Calculated properties

Within MACE-MPA-0 (machine-learned potential), Gd1 Ge1 Si1 Zn2 (P4/mmm) is found to have a formation enthalpy of -0.38 eV atom⁻¹.
Within PET-OMAD-S (machine-learned potential), Cd1 Cu2 Sn1 Te4 (P1) is found to have a relative energy E$_{rel}$ (reference: I$\bar{4}$2m ordering) of 46.97 meV/atom.
Al1 Cr8 (I4/mmm) (uniaxial [001] strain of +1%, laterally clamped) was studied in PET-OMat-S (machine-learned potential), where its energy relative to the unstrained structure equals 1.186 meV/atom and its σ (uniaxial, tension positive) equals 3.165 GPa.
Ir6 Ni1 Ru1 (Cmmm) (under biaxial strain of +2.4% in the (001) plane) was studied in DFT (r2SCAN), where its first-shell Ru bond distance (max.) equals 2.759 Å and its relative change in the (001) interplanar spacing equals -1.312 %.